Task: estimate the PBE result for Y<sub>4</sub>PSe<sub>3</sub> in Pm-3m (remark: doubtful).
Answer: density of states within about 0.2 eV of the Fermi energy 0.481 states/eV per atom

Q: What does PBE+D3(BJ) give for CdZnS2 in P3m1 (-3.6% uniaxial strain along [1-100], other dimensions held)?
A: The strain energy is 8.213 meV per atom and the uniaxial stress σ (positive in tension) is -3.237 GPa.

Task: estimate the PBEsol result for lithium vanadium oxide (LiVO<sub>2</sub>) in R-3m (-3% uniaxial strain along [0001]).
Answer: mean lateral strain ε<sub>lat</sub> 0.626 %

Q: What does PBE+U give for lead hafnium titanium oxide (Pb<sub>2</sub>HfTiO<sub>6</sub>) in Pmm2 (-1.6% biaxial strain in the (001) plane) (remark: doubtful)?
A: The orientationally averaged effective hole mass (harmonic average) is 0.546 m_e.